DFT results

r²SCAN+rVV10 predicts that Ba5Au2O2 (C2/m) has a real part of the dielectric function at 633 nm of -2.7 and an imaginary dielectric function ε2(633 nm) of 5.2. r²SCAN gives CaSc₂In₉ (P4/mmm, #123) a shear modulus of 24.9 GPa, a Young's modulus E of 64.9 GPa, a Poisson's ratio of 0.30, a ρ of 6.82 g cm⁻³, a B of 54.7 GPa and an AU of 0.02. r²SCAN+U gives CaEuFeSbO₆ (Pm, #6) a volume of 12.2 Å³ per atom. r²SCAN gives BaPt₆B₄ (P-3m1, #164) a Drude plasma energy ħΩ_p of 4.11 eV, an rms band velocity at the Fermi level of 6.17 ×10⁵ m/s, a ρ0λ product of 18.7 ×10⁻¹⁶ Ω m², a minimum plasma frequency of 4.03 eV, a largest principal value of ωp of 4.26 eV and a best-axis ρλ of 17.8 ×10⁻¹⁶ Ω m². r²SCAN predicts that K₂MgSi₃O₈ (P1, #1) has an electron effective mass m* of 0.50 mₑ. r²SCAN predicts that BiSc₂RuO₈ (Cmmm, #65) has an electron occupation of the 6s subshell per bismuth atom of 1.1, a centre of gravity of the occupied Bi 6s states with respect to the top of the valence band of -9.14 eV, an electron occupation of the 6p subshell per bismuth atom of 1.1, a centre of gravity of the occupied Bi 6p states with respect to the top of the valence band of -4.75 eV, an electron occupation of the 3d subshell per scandium atom of 1.1 and a centre of gravity of the occupied Sc 3d states with respect to the top of the valence band of -3.33 eV. r²SCAN+U predicts that LiFe(AsO₄)(OH) (P-1, #2) has a K/G of 1.64, a speed of longitudinal sound waves of 6.21 km/s, a transverse speed of sound of 3.60 km/s, a vm of 4.00 km/s, a TD of 545 K and a lower limit of lattice thermal conductivity of 1.6 W m⁻¹ K⁻¹. r²SCAN+U predicts that ZnV2O4 (Cm) has an electron occupation of the 3d subshell per zinc atom of 9.9, a centre of gravity of the occupied Zn 3d states with respect to the top of the valence band of -6.02 eV, an electron occupation of the 3d subshell per vanadium atom of 3.1, a centre of gravity of the occupied V 3d states with respect to the top of the valence band of -2.55 eV, an electron occupation of the 2p subshell per oxygen atom of 5.1 and a centre of gravity of the occupied O 2p states with respect to the top of the valence band of -4.66 eV. r²SCAN+rVV10 gives Ca4MgTe5 (R-3m) a bulk modulus B of 43 GPa. HSE gives Cs₆AuH₃F₂ (C2/m, #12) a calculated minimum direct energy gap of 2.86 eV, a calculated band-gap energy (incl. SOC) of 2.80 eV and a calculated lowest direct energy gap with spin–orbit effects of 2.80 eV. r²SCAN gives Y3Pt2Ge3 (Cmcm) a Drude plasma energy ħΩ_p of 2.85 eV, an rms band velocity at the Fermi level of 5.27 ×10⁵ m/s, a ρ0λ product of 33.4 ×10⁻¹⁶ Ω m², a minimum plasma frequency of 2.14 eV, a largest principal value of ωp of 3.46 eV and a best-axis ρλ of 24.3 ×10⁻¹⁶ Ω m². r²SCAN predicts that Sc₂IrCu (P4/mmm, #123) has a volume of 16.8 Å³ per atom.